Calculated properties

| formula | system | method | remark | result |
|---|---|---|---|---|
| wurtzite-type AlN with neodymium substituted on 16.7% of the cation sites | zero stress, one Al40Nd8N48 special quasirandom structure (SQS) | DFT (r2SCAN) | the same calculation in HSE06 missed its lab check; 4f levels left out | calculated VBM–CBM gap (counting any defect levels) 3.37 eV |
| O-deficient, Gd-doped monoclinic Hf0.5Zr0.5O2 (P21/c), 6.25% of cation sites holding Gd and 1.56% of O sites empty for charge neutrality | film constrained in plane to the (001) net of the polar phase, biaxially strained by +1%, own lowest-energy orientation, alloy modeled by one Hf15Zr15Gd2O63 SQS | DFT (PBEsol) | not checked against measurements; 4f levels left out | calculated VBM–CBM gap (counting any defect levels) 3.79 eV |
| rutile modification of TiO2 | (100) film clamped to the lattice of RuO2, space group Pnn2 | HSE06 on r²SCAN+rVV10 geometries | not checked against measurements | calculated VBM–CBM gap 3.59 eV |
| Y-doped rocksalt Ga0.75Sc0.25N with 8.33% of the cation sites substituted | zero stress, one Ga32Sc12Y4N48 special quasirandom structure (SQS) | DFT (PBEsol) | the same calculation in HSE06 missed its lab check | calculated VBM–CBM gap (counting any defect levels) 1.28 eV |